First-principles data

crystal	space group	method	result
CoMn5V6	Immm, No. 71	DFT-r2SCAN	V 3d electron count per atom (filled states) 3.9; mean energy of the filled vanadium 3d states measured from the Fermi level -2.08 eV; Mn 3d electron count per atom (filled states) 5.8; mean energy of the filled manganese 3d states measured from the Fermi level -2.52 eV; Co 3d electron count per atom (filled states) 7.8; mean energy of the filled cobalt 3d states measured from the Fermi level -2.36 eV
Ca3Ce2N6Zr	C2/m, No. 12	DFT-r2SCAN	Ce 5d electron count per atom (filled states) 1.8; occupied Ce 5d band center relative to the valence band maximum -2.01 eV; Ce 4f electron count per atom (filled states) 0.9; occupied Ce 4f band center relative to the valence band maximum -0.76 eV; Zr 4d electron count per atom (filled states) 2.2; occupied Zr 4d band center relative to the valence band maximum -2.01 eV
BaCaSe2	R3m	r2SCAN+rVV10	Ba 5p electron count per atom (filled states) 6.0; occupied Ba 5p band center relative to the valence band maximum -12.43 eV; Se 4p electron count per atom (filled states) 5.4; occupied Se 4p band center relative to the valence band maximum -1.30 eV
Cu2KNbSe4	Ama2, No. 40	r2SCAN+rVV10	K 3p electron count per atom (filled states) 6.0; occupied K 3p band center relative to the valence band maximum -14.14 eV; Cu 3d electron count per atom (filled states) 9.7; occupied Cu 3d band center relative to the valence band maximum -2.31 eV; Nb 4d electron count per atom (filled states) 4.2; Se 4p electron count per atom (filled states) 4.6